First-principles data

PBEsol predicts that W-site Ir (IrW) in WP2 in C2/m (1 out of 12) has a substitution energy of 0.90 eV. HSE06 predicts that Co-site Pt (Pt_Co) (next to 7 Si and 1 V) in VCo2Si3 in R3m (1 out of 8) has a substitution energy of -1.25 eV.